Computed values

| compound | symmetry | case | method | remark | electron work function [eV] |
|---|---|---|---|---|---|
| tetragonal La₂YNi | P4mm | (110) surface, film 7.4 angstroms in thickness | vdW-DF | - | 2.10 |
| orthorhombic KInSe | Cmcm | (100) surface, film 12.1 angstroms in thickness | DFT (PBEsol) | doubtful | 3.01 |
| orthorhombic V₄Ni₂P₃ | Amm2 | (010) surface, film 5.2 angstroms in thickness | DFT (PBEsol) | - | 4.25 |
| VPd11 | Cmmm | (010) surface, 5.8 Å film | HSEsol | - | 5.12 |